DFT results

BeZn5Se6 (space group P3m1) / PBEsol / εs: 9.6
BeZnTe2 (space group Pmn21) / r2SCAN / hole effective mass (harmonic mean over directions): 0.315 m_e
As4In7P3 (space group R3m) / PET-OMAD-S (machine-learned potential) / shear modulus (VRH average): 27.19 GPa / VRH-averaged elastic modulus E: 70.51 GPa / elastic modulus C11: 100.9 GPa / elastic modulus C12: 39.48 GPa / elastic modulus C13: 32.84 GPa / elastic modulus C33: 107.8 GPa
intermetallic NiCu2Zn (space group Fm-3m) / optB88-vdW / ΔEf: -0.08 eV per atom